DFT results

- bare wurtzite ZnO(10-10), surface Zn atom (bonded to 3 O, and to O of the adsorbate; level with the adsorbate-free surface's top heavy atom) beside the adsorbed product of the step MeOH → OMe* + H* (MeOH dissociates at a bond to H), coverage 0.75 per nm²: PBEsol ΔSCF on r2SCAN+rVV10 geometries (remark: the product may have lower forms) E_B(Zn 2p3/2) − E_B(substrate Zn 2p3/2) 0.57 eV